Computed values

r²SCAN gives Si-decorated Σ5 (310)[001] symmetric tilt GB in face-centred cubic Ir (1.07 at/nm² of solute) (remark: this method missed its lab check) a segregation energy at the most stable site, relative to the most stable site in bulk Ir (negative = bound) of -0.91 eV.